Simulation summary

(11-20) GaAlAs2 surface (#156), thickness t = 6.0 Å by SevenNet-l3i5+D3(BJ) (machine-learned potential) → surface energy 0.84 J/m2
(100) ZrO2 surface (#137), thickness t = 3.6 Å by DFT-PBE → ionization energy 6.24 eV